Simulation summary

DFT-HSE06 run on chalcopyrite ZnGeAs2 [I-42d], Ni substituting for Zn, 6.25% Ni finished: largest local magnetic moment (spin contribution) = 1.188 μB
TASK run on trigonal Sn2TiS2Se4 [P-3m1], I on the Se site (next to 3 Ti), 1 out of 16 finished: largest local magnetic moment (spin contribution) = 0.370 μB
DFT-PBEsol run on monoclinic MoCsO3 [P21/m] finished: largest local magnetic moment (spin contribution) = 0.859 μB
HISS run on monoclinic BaIrO3 [C2/m] finished: largest local magnetic moment (spin contribution) = 0.709 μB
DFT (LDA) run on monoclinic CdPb4STe4 [C2/m], neutral Pb monovacancy (next to 6 Te), periodic cell with 30 atoms finished: largest local magnetic moment (spin contribution) = 0.001 μB
DFT-r2SCAN run on trigonal InZnMoF6 (11-20) [P312], film thickness 8.2 Å finished: largest local magnetic moment (spin contribution) = 1.974 μB
MGGAC run on NaMnCl3 [R-3], (10-11) surface, 10.8 Å film finished: largest local magnetic moment (spin contribution) = 4.599 μB
DFT-HSE06 run on orthorhombic BiMnSe2Br (001) [Pnma], film thickness 12.7 Å (remark: not the ground state) finished: largest local magnetic moment (spin contribution) = 4.627 μB
DFT-r2SCAN run on tetragonal UNI [P4/nmm] finished: largest local magnetic moment (spin contribution) = 1.964 μB
SCAN run on Mg3VO4 [Pm-3m] finished: largest local magnetic moment (spin contribution) = 2.548 μB
DFT-r2SCAN run on tavorite-type HFeSO5 (remark: not the ground state) finished: largest local magnetic moment (spin contribution) = 4.127 μB [experiment: HFeSO5 (Pnma): ordered moment = 4.55 μB (for Fe, 4.2 K, neutron powder diffraction)]
DFT-r2SCAN run on orthorhombic W6PCl17 [Imm2], neutral F interstitial, periodic cell with 24 atoms (remark: doubtful: the result may have an error that comes from the set-up or the analysis) finished: largest local magnetic moment (spin contribution) = 0.659 μB
rVV10 run on monoclinic ZrFeBr6 [C2/m], Te on the Br site (site 2 of 2), 1 out of 24 (remark: doubtful: the run may have ended in a false, metastable or unconverged electronic or spin state) finished: largest local magnetic moment (spin contribution) = 3.465 μB
DFT (LDA) run on monoclinic NbKP2O8 [C2/c], Ge on the P site, 1 out of 8 (remark: doubtful: differences from other cells or methods may come from unequal k-meshes, smearings or other settings) finished: largest local magnetic moment (spin contribution) = 0.395 μB
DFT-r2SCAN run on tetragonal RhCs2F4Cl2 (100) [I4/mmm], film thickness 3.5 Å finished: largest local magnetic moment (spin contribution) = 0.670 μB
HSEsol run on tetragonal Ni3Co2 [I4/mmm] finished: largest local magnetic moment (spin contribution) = 2.123 μB
DFT-PBEsol run on tetragonal MnSr2S2F2 [P-4m2] finished: largest local magnetic moment (spin contribution) = 3.811 μB
r2SCAN+rVV10 run on hexagonal NiCl2 [P63mc] finished: largest local magnetic moment (spin contribution) = 1.594 μB [experiment: NiCl2 (CdCl2 type, R-3m): ordered moment = 2.11 μB (for Ni)]
DFT-r2SCAN run on γ-MnO2 (001) [C2/m], film thickness 10.5 Å (remark: not the ground state) finished: largest local magnetic moment (spin contribution) = 2.686 μB
DFT-r2SCAN run on triclinic RuLaBa2O6 [P-1], Ra on the La site, 1 out of 4 (remark: not the ground state; doubtful: differences from other cells or methods may come from unequal k-meshes, smearings or other settings) finished: largest local magnetic moment (spin contribution) = 1.679 μB
rMS-RPBEl run on rhombohedral FeBiO3 finished: largest local magnetic moment (spin contribution) = 3.898 μB [experiment: ordered moment = 3.8 μB (for Fe, approximate)]
DFT-PBEsol run on triclinic ZnKB3O6 [P-1], Bi on the Zn site, 1 out of 4 (remark: doubtful: two programs disagree under PBEsol) finished: largest local magnetic moment (spin contribution) = 0.179 μB
DFT-r2SCAN run on monoclinic RuK2O2F4 [C2/m], Cl on the O site, 1 out of 8 (remark: doubtful: differences from other cells or methods may come from unequal k-meshes, smearings or other settings) finished: largest local magnetic moment (spin contribution) = 1.461 μB
HSE12 run on RbCrI3 [C2/m], (100) surface, 6.8 Å film finished: largest local magnetic moment (spin contribution) = 3.840 μB